Computed values

## monoclinic Pd2Ca3Sr2 (space group No. 12)
r²SCAN results
interband ε2 (3 eV): 4.5
interband ε2 (5 eV): 2.7

## tetragonal Sn4ZnCu3Ca2 (space group No. 115)
r²SCAN results
interband ε2 (3 eV): 16
interband ε2 (5 eV): 5.7

## CaLaAgIn (space group F-43m)
r²SCAN results
interband ε2 (0.5 eV): 33
interband ε2 (0.75 eV): 28
interband ε2 (1 eV): 23
interband ε2 (1.25 eV): 17
interband ε2 (1.5 eV): 15
interband ε2 (2 eV): 20

## triclinic IrRh5Ta4 (space group No. 2)
r²SCAN results
interband ε2 (0.5 eV): 87
interband ε2 (0.75 eV): 59
interband ε2 (1 eV): 43
interband ε2 (1.25 eV): 36
interband ε2 (1.5 eV): 34
interband ε2 (2 eV): 29